DFT results

pristine W(110), surface W atom (bonded to 10 W, and to Hf of the adsorbate; level with the adsorbate-free surface's top heavy atom) beside the adsorbed product of the step Hf(NMe2)4 → Hf(NMe2)3* + NMe2*, coverage = 0.88/nm2
functional: RPBE ΔSCF on r2SCAN+rVV10 geometries
remark: its lab check passed, but had no case like this; the product may have lower forms
W 4f7/2 binding energy (referenced to the Fermi level, calibrated to one measured line): 30.93 eV
W 4f7/2 core-level shift with respect to the substrate line: -0.47 eV